Calculated properties

CsZnPS$_{4}$ (space group No. 11) was studied in r²SCAN+rVV10 shifted to the HSE06 gap, where its refractive index n (λ → ∞) equals 2.05, its optical permittivity ε$_{opt}$ equals 4.19, its refractive index at 589 nm equals 2.11, its long-wavelength birefringence equals 0.151, its birefringence value (Δn) at λ = 589 nm equals 0.166 and its reciprocal dispersive power equals 24.
high-pressure spodumene (LiAlSi$_{2}$O$_{6}$) was studied in r²SCAN shifted to the HSE06 gap, where its refractive index n (λ → ∞) equals 1.63, its optical permittivity ε$_{opt}$ equals 2.67, its refractive index at 589 nm equals 1.64, its long-wavelength birefringence equals 0.009, its birefringence value (Δn) at λ = 589 nm equals 0.010 and its reciprocal dispersive power equals 88. When LiAlSi2O6 (spodumene, C2/c) is measured, the refractive index is 1.66 (at 589 nm, approximate average for gem material) and the size of the birefringence is 0.015 (single crystal, natural gem mineral).
Rb3KLi2Bi2 (space group P3m1) was studied in r²SCAN+rVV10 shifted to the HSE06 gap, where its refractive index n (λ → ∞) equals 2.74, its optical permittivity ε$_{opt}$ equals 7.52, its refractive index at 589 nm equals 3.15, its long-wavelength birefringence equals 0.177, its birefringence value (Δn) at λ = 589 nm equals 0.363 and its lowest photon energy with direct absorption coefficient α$_{dir}$ ≥ 1 μm⁻¹ equals 0.77 eV.
Within r²SCAN shifted to the HSE06 gap, zinc-blende gallium monophosphide is found to have a refractive index n (λ → ∞) of 2.97, an optical permittivity ε$_{opt}$ of 8.84, a refractive index at 589 nm of 3.24, a lowest photon energy with direct absorption coefficient α$_{dir}$ ≥ 1 μm⁻¹ of 2.84 eV, a theoretical excess of the optical onset over the energy gap of 0.58 eV and a lowest photon energy with direct absorption coefficient α$_{dir}$ ≥ 10 μm⁻¹ of 3.56 eV. Experiment gives it a refractive index of 3.452 (zinc blende, at 545 nm) and an electronic permittivity of 9.1 (300 K).
PtScTaO$_{6}$ (space group No. 102) was studied in r²SCAN shifted to the HSE06 gap, where its refractive index n (λ → ∞) equals 2.33, its optical permittivity ε$_{opt}$ equals 5.42, its refractive index at 589 nm equals 2.42, its long-wavelength birefringence equals 0.146, its birefringence value (Δn) at λ = 589 nm equals 0.161 and its reciprocal dispersive power equals 18.
Within r²SCAN+rVV10 shifted to the HSE06 gap, Tl$_{3}$PaS$_{4}$ (space group No. 65) is found to have a refractive index n (λ → ∞) of 2.75, an optical permittivity ε$_{opt}$ of 7.57, a refractive index at 589 nm of 3.12, a long-wavelength birefringence of 0.147, a birefringence value (Δn) at λ = 589 nm of 0.256 and a lowest photon energy with direct absorption coefficient α$_{dir}$ ≥ 1 μm⁻¹ of 2.03 eV.
C$_{10}$H$_{11}$F$_{4}$N$_{3}$O$_{6}$ (space group No. 5) was studied in r²SCAN+rVV10 shifted to the HSE06 gap, where its refractive index n (λ → ∞) equals 1.60, its optical permittivity ε$_{opt}$ equals 2.57, its refractive index at 589 nm equals 1.62, its long-wavelength birefringence equals 0.075, its birefringence value (Δn) at λ = 589 nm equals 0.080 and its reciprocal dispersive power equals 50.
La$_{2}$UO$_{6}$ (space group No. 71) was studied in r²SCAN shifted to the HSE06 gap, where its refractive index n (λ → ∞) equals 2.26, its optical permittivity ε$_{opt}$ equals 5.13, its refractive index at 589 nm equals 2.36, its long-wavelength birefringence equals 0.032, its birefringence value (Δn) at λ = 589 nm equals 0.032 and its reciprocal dispersive power equals 16.